alpha-AlF3 [R-3c], interstitial C by r2SCAN with HSE06 band edges (remark: a lower state may be missing) → zero-phonon line for electron capture in charge state +1 6.08 eV, structural relaxation energy after a defect of charge +1 captures an electron 2.22 eV, mean phonon energy Eph for capture of an electron by the +1 charge state 108 meV, lower-bound Huang-Rhys factor for capture of an electron by the defect with charge +1 20.6, classical barrier for electron capture by multiphonon emission at a center of charge +1 1.68 eV, emission linewidth at 300 K for electron capture by the +1 charge state 1.17 eV